Calculated properties

| formula | space group | case | theory | remark | result |
|---|---|---|---|---|---|
| (100)-oriented tetragonal ScFeSi surface | I4/mmm, tetragonal | 3.8 Å thick layer | HSE06 | - | theoretical VBM–CBM gap 0.00 eV |
| Fe3InSn2 | Cmmm | - | PBEsol | not the ground state | polycrystalline transverse sound velocity 2.857 km/s; Debye temperature (elastic) 366.7 K |
| 2H-niobium disulfide | - | Ga_Nb, sublattice concentration 1/8 | rev-vdW-DF2 | - | substitution energy 3.97 eV |
| trigonal HfSn2Se6 | P-3m1, trigonal | Se_Sn^×, supercell size: 36 atoms, reference: pure elements | r2SCAN+D3(BJ) | - | formation energy 1.99 eV |
| rhombohedral MgY3Sc3Se8 | R-3m, rhombohedral | C_i^×, 30-atom supercell | HISS | - | density of states N(E) averaged over approximately EF ± 0.4 eV 0.237 states/eV per atom |
| orthorhombic SrNi2Si | Pmmn, orthorhombic | V_Ni^×, 32-atom supercell | r²SCAN | - | average outward movement of the atoms coordinating the defect site -0.009 Å; greatest distance moved by any host atom 0.146 Å |
| (110)-oriented orthorhombic Ag2HgGeSe2Te2 surface | Fmm2, orthorhombic | 12.3 Å thick layer | PBEsol | doubtful: the cells may differ in a second way, such as a distortion that only some of them made, so their differences needn't come from the stated change | conduction band minimum below the vacuum level 4.79 eV |
| rhombohedral Ge9Si7 | R3m, rhombohedral | C_Ge (site 6 of 9), sublattice concentration 1/27 | HSE06 | - | theoretical max. energy gap near EF 0.651 eV; theoretical E_LUMO − E_HOMO 0.651 eV |
| (100)-oriented tetragonal MgLaZn2In surface | I-4m2, tetragonal | 8.8 Å thick layer | HSE12+SOC | - | theoretical VBM–CBM gap 0.00 eV |
| monoclinic Cd8S2Se5Te | Cm, monoclinic | Te_Se^× (site 5 of 5), supercell size: 32 atoms, reference: pure elements | PET-OMat-S (machine-learned potential) | - | formation energy 0.45 eV |
| FeRhSe2 | P-4m2 | - | r2SCAN+D3(BJ) | - | density of states N(E) averaged over approximately EF ± 0.2 eV 0.408 states/eV per atom; mean magnitude of the group velocity on the Fermi surface 4.234 10⁵ m/s |
| (100)-oriented orthorhombic Zr2AlSi2 surface | Immm, orthorhombic | 5.8 Å thick layer | PBEsol | - | density of states N(E) averaged over approximately EF ± 0.2 eV 0.812 states/eV per atom |
| tetragonal HfPdZn4 | P4/mmm, tetragonal | - | HSE06 | - | theoretical VBM–CBM gap 0.00 eV |
| tetragonal Re4CrSi3 | I4/mcm, tetragonal | - | r²SCAN | - | E_form -0.15 eV per atom |
| PtPd2Te3Se3 | - | Pd_Te^× in a sheet, 36-atom supercell | r²SCAN | - | theoretical max. energy gap near EF 0.733 eV; theoretical E_LUMO − E_HOMO 0.733 eV |
| (100)-oriented monoclinic SrCa2Cu9 surface | C2/m, monoclinic | 12.6 Å thick layer | HSE06 | - | electron work function 3.16 eV |